First-principles data

## ordered Zr₀.₅Ti₀.₅Ge₀.₅Si₁.₅ [No. 5], uniaxially strained by +2.4% along [001]
DFT-LDA results
computed band gap: 0.00 eV

## CaZnAs [No. 12]
r²SCAN results
computed band gap: 0.63 eV

## C₁₉H₁₅NO₆S₄ [No. 2], at 0.5 GPa
HSE06+D3(BJ) results
remark: doubtful: the cell isn't fully relaxed
computed band gap: 1.65 eV

## CH3Cl [Cmc21], at 1.5 GPa
r²SCAN0 results
computed band gap: 8.31 eV

## CsOsBr₆ [No. 166], at 4 GPa
N12-SX results
computed band gap: 0.69 eV

## CaWO₄ [No. 88], ε_biax = +3% in the (100) plane, all other strains zero
HSE results
computed band gap: 5.60 eV

## ordered AlP₀.₂Sb₀.₈ [No. 160], +0.5% biaxial strain parallel to (0001)
HSE12 results
computed band gap: 1.14 eV

## NbVRu₃Si₂ [No. 160]
GGA-PBEsol results
computed band gap: 0.00 eV

## Ti₄GeSe₁₀ [No. 164], keeping the Ti₄SnSe₁₀ lattice
rev-vdW-DF2 results
computed band gap: 0.00 eV

## C14H14N4O6 [P-1], at 6 GPa
HSE06+D3(BJ) results
computed band gap: 3.36 eV

## ScCoTiSi₂ [No. 12], +3% biaxial strain parallel to (100)
GGA-PBEsol results
computed band gap: 0.00 eV

## IrNi₃Ge₂ [No. 156]
WC results
computed band gap: 0.00 eV

## hexagonal MoSi₂, ε = +3% along [0001], all other strain components zero
HSE results
computed band gap: 0.63 eV

## SrCaPtCuAl₄ [No. 5], ordered variant in Amm2
r²SCAN+SOC results
computed band gap: 0.00 eV

## ordered MgSn₀.₅Si₀.₅N₂ [No. 82], -3% biaxial strain parallel to (001)
GW (G0W0@r²SCAN) results
computed band gap: 3.89 eV

## TaMnCoAl [No. 216]
r²SCAN results
computed band gap: 0.45 eV